Computed values

We ran r2SCAN meta-GGA on an O vacancy in amorphous InGaZnO4 of low density (4.75 g/cm³) (168-atom sample no. 2) (remark: a learned potential made the glass; not checked against measurements; the RPA puts such levels lower in energy) and found that its (+2/0) charge transition level below the conduction band minimum, between the most stable site of each charge state is -0.02 eV.